formula; space group; theory; result
BiScO₄; Cmmm, #65; the study of doping limits (r2SCAN, against HSE06's band edges); "p-type doping limit above the valence-band top 1.32 eV; n-type doping limit below the conduction-band bottom -0.54 eV"
CaYScO4; Pnma; the study of doping limits (r2SCAN, against HSE06's band edges); "p-type doping limit above the valence-band top 1.67 eV; n-type doping limit below the conduction-band bottom 0.37 eV"
Cs₃CuS₂; R3̄c, #167; the study of doping limits (r2SCAN+rVV10, against HSE06's band edges); p-type doping limit above the valence-band top 0.18 eV
lanthanum vanadate (LaVO₄); P2₁/c, #14; the study of doping limits (r2SCAN, against HSE06's band edges); "p-type doping limit above the valence-band top 1.79 eV; n-type doping limit below the conduction-band bottom 0.28 eV; lower doping limit 0.28 eV"